Simulation summary

A sheet of ZrHfS4 was studied in DFT (LDA) (remark: doubtful), where its mean electron mass equals 0.39 electron masses.
monoclinic Ge2ZrTiO8 in P2, no. 3 (+0.75% isotropic strain within the (001) plane) was studied in DFT (r2SCAN), where its mean electron mass equals 1.91 electron masses.
Within DFT-PBE, orthorhombic MoW3O12 in Pmm2, no. 25 (-2.4% isotropic strain within the (001) plane) (remark: doubtful) is found to have a mean electron mass of 0.25 electron masses.
orthorhombic ZnCdSSe in Pmm2, no. 25 was studied in DFT-PBEsol, where its mean electron mass equals 0.10 electron masses.